DFT results

Formula; Space group; Case; Theory; Valence band maximum below the vacuum level [eV]
Fr4RbBr5; Immm; (010) face, slab thickness = 3.6 Å; sX-LDA; 6.25